Simulation summary

Task: estimate the DFT (PBEsol) result for SrZn2O3 (Immm) (remark: doubtful).
Answer: static relative permittivity 25.9

Q: What does DFT (PBEsol) give for AlGaB2As4 (Amm2) (remark: doubtful)?
A: The static relative permittivity is 13.4.

Task: estimate the DFT-LDA result for TlCaSeI (R3m).
Answer: static relative permittivity 11.4

Q: What does r2SCAN+D3(BJ)-ATM give for Ca3SrTe3S (Amm2)?
A: The static relative permittivity is 12.5.

Q: What does r2SCAN meta-GGA give for AgPN2 (I-42d)?
A: The static relative permittivity is 11.2.

Task: estimate the r2SCAN meta-GGA result for magnesium boron nitride (Mg3BN3) (P4/mmm) (remark: doubtful).
Answer: static relative permittivity 13.2

Q: What does r2SCAN meta-GGA give for Zn5MgO6 (P-3m1) (+1% strain along [0001], no Poisson relaxation)?
A: The static relative permittivity is 22.3.

Task: estimate the r2SCAN meta-GGA result for Ge4S5O3 (P1).
Answer: static relative permittivity 7.9

Task: estimate the PBEsol+D3(BJ) result for ordered Sr0.25Ca0.75O (Pm-3m) ((001) biaxial strain, ε = +1%).
Answer: static relative permittivity 20.6

Q: What does r2SCAN meta-GGA give for BiLu2AsO8 (C2)?
A: The static relative permittivity is 17.7.

Task: estimate the DFT (PBEsol) result for BiAuO2 (C2/m).
Answer: static relative permittivity 25.8

Q: What does DFT (PBEsol) give for Mg2NaKSi4O10F2 (C2/m) (-3% uniaxial deformation along [100])?
A: The static relative permittivity is 7.0.